{"formula": "amorphous antimony-tellurium-selenium (13 at.% Sb, 39 at.% Te and 48 at.% Se)", "xc": "r²SCAN+rVV10", "remark": "a learned potential made the glass", "mass density (ρ) [g cm⁻³]": 5.269, "Young modulus [GPa]": 18.5, "mean bond length ⟨d⟩ [angstrom]": 2.655, "formation energy per atom [eV per atom]": 0.0184}
{"formula": "cobalt-tantalum-hafnium metallic glass (64 at.% Co, 20 at.% Ta and 16 at.% Hf)", "xc": "r2SCAN meta-GGA", "remark": "a learned potential made the glass", "mass density (ρ) [g cm⁻³]": 12.42, "average number of nearest neighbors per atom": 12.3, "mean bond length ⟨d⟩ [angstrom]": 2.692, "formation energy per atom [eV per atom]": -0.0418}
{"formula": "amorphous Sc-doped ZrO₂ (18 cation % Sc)", "xc": "r²SCAN+rVV10", "remark": "a learned potential made the glass", "mass density (ρ) [g cm⁻³]": 5.270, "Young modulus [GPa]": 143, "mean coordination of the cations": 6.51, "mean bond length ⟨d⟩ [angstrom]": 2.131, "formation energy per atom [eV per atom]": -3.69}
{"formula": "a-Hf-Mg-O (cation ratio Hf:Mg = 64:36)", "xc": "r2SCAN meta-GGA", "remark": "a learned potential made the glass", "static dielectric constant ε_0": 16.0}
{"formula": "a-Al-La-Si-Ti-O (cation ratio Al:La:Si:Ti = 50:37:8:5)", "xc": "a learned potential", "mass density (ρ) [g cm⁻³]": 4.373, "number of atoms per unit volume [atoms/nm³]": 71.42, "average cation CN": 5.34}
{"formula": "cobalt-tungsten-zirconium metallic glass (76 at.% Co, 13 at.% W and 11 at.% Zr)", "xc": "r2SCAN meta-GGA", "remark": "a learned potential made the glass", "mass density (ρ) [g cm⁻³]": 10.28, "mean bond length ⟨d⟩ [angstrom]": 2.624, "formation energy per atom [eV per atom]": 0.110}
{"formula": "amorphous arsenic-tellurium (41 at.% As and 59 at.% Te)", "xc": "HSE06 hybrid DFT", "remark": "a learned potential made the glass", "calculated gap without tail states [eV]": 1.33}
{"formula": "amorphous Hf65Si18Nb17 oxide", "xc": "r2SCAN meta-GGA", "remark": "a learned potential made the glass", "static dielectric constant ε_0": 16.2}
{"formula": "amorphous Ge29Si12S59", "xc": "r²SCAN with HSE06's shift", "remark": "a learned potential made the glass", "refractive index at 1550 nm": 2.390}
{"formula": "a-Si-La-O (cation ratio Si:La = 74:26)", "xc": "r2SCAN meta-GGA", "remark": "a learned potential made the glass", "formation energy per atom [eV per atom]": -3.131}
{"formula": "a-In-Sn-Al-O (cation ratio In:Sn:Al = 71:18:11)", "xc": "r²SCAN+rVV10", "remark": "a learned potential made the glass", "mass density (ρ) [g cm⁻³]": 6.489, "Young modulus [GPa]": 107, "mean coordination of the cations": 5.57, "mean bond length ⟨d⟩ [angstrom]": 2.114, "formation energy per atom [eV per atom]": -1.92}
{"formula": "amorphous antimony-tellurium-selenium (6 at.% Sb, 85 at.% Te and 9 at.% Se)", "xc": "r²SCAN with HSE06's shift", "remark": "a learned potential made the glass", "refractive index at 1550 nm": 4.884}
{"formula": "amorphous Zr73Al27 oxide", "xc": "r²SCAN with HSE06's shift", "remark": "a learned potential made the glass", "calculated Tauc band gap [eV]": 5.17, "refractive index at 633 nm": 2.078}
{"formula": "amorphous germanium-tellurium-selenium (32 at.% Ge, 36 at.% Te and 32 at.% Se)", "xc": "r2SCAN meta-GGA", "remark": "a learned potential made the glass", "static dielectric constant ε_0": 16.8}
{"formula": "amorphous arsenic-antimony-tellurium-selenium (6 at.% As, 21 at.% Sb, 32.1 at.% Te and 40.9 at.% Se)", "xc": "r²SCAN+D3", "remark": "a learned potential made the glass", "formation energy per atom [eV per atom]": -0.0418}
{"formula": "amorphous Si49B37Al14 oxynitride with 48% N", "xc": "r²SCAN with HSE06's shift", "remark": "a learned potential made the glass", "calculated Tauc band gap [eV]": 5.01, "refractive index at 633 nm": 1.753}